DFT results

| crystal | space group | case | method | remark | substitution energy [eV] |
|---|---|---|---|---|---|
| La2SnI2 | R-3m | Bi substituting for La, 1-in-14 replacement | optPBE-vdW | doubtful: it includes the strain energy of another functional's geometry | 1.89 |
| ScZrRuCo | P4mm | La substituting for Sc, 1-in-8 replacement | PET-OMat-S (machine-learned potential) | - | 1.55 |
| B1 ScSe | - | In substituting for Sc, 1-in-16 replacement | HSE06 | doubtful: it includes the strain energy of another functional's geometry | 2.79 |
| RbKFe2Se4 | C2 | Sb substituting for Se (5-fold site), 1-in-16 replacement | r2SCAN | - | 2.24 |
| cubic Sc2O3 | Ia-3 | Ca substituting for Sc (site 1 of 2), 1-in-16 replacement | SevenNet-0 (machine-learned potential) | - | 2.88 |
| Ti2NbAl3 | Cmmm | Zn substituting for Al (next to 4 Al, 2 Nb and 6 Ti), 1-in-18 replacement | HSE06 | - | 0.57 |
| Zr5NbC6 | C2/m | Si substituting for C (site 2 of 2), 1-in-18 replacement | SevenNet-l3i5 (machine-learned potential) | - | 2.09 |
| Hg2PoTe | P4/mmm | As substituting for Po, 1-in-8 replacement | optB88-vdW | doubtful: it includes the strain energy of another functional's geometry | 0.72 |
| KCuZrSe3 | Cmcm | Bi substituting for Se (3-fold site), 1-in-18 replacement | SOGGA | doubtful: it includes the strain energy of another functional's geometry | 2.64 |
| HfPt3S8 | C2/m | Al substituting for Pt (site 2 of 2), 1-in-9 replacement | r2SCAN+D3(BJ) | - | -1.47 |
| In7P3As4 | R3 | Te substituting for As (site 2 of 2), 1-in-8 replacement | HSE06 | doubtful: it includes the strain energy of another functional's geometry | 0.87 |
| HHgOF | P212121 | Sb substituting for Hg, 1 in 8 | PET-OMAD-S+D3(BJ) (machine-learned potential) | - | -1.56 |